Calculated properties

Task: estimate the r2SCAN, of the electrons alone, at long wavelengths result for GaLuO3 in P63cm, #185.
Answer: birefringence 0.006 and refractive index 1.991

In the lab, ZnGa2O4 (Fd-3m) shows a refractive index of 1.936 (spinel, single crystal, at 800 nm, ellipsometry).
Q: What does r2SCANh, of the electrons alone, at long wavelengths give for spinel zinc gallate?
A: The birefringence is 0.000 and the refractive index is 1.915.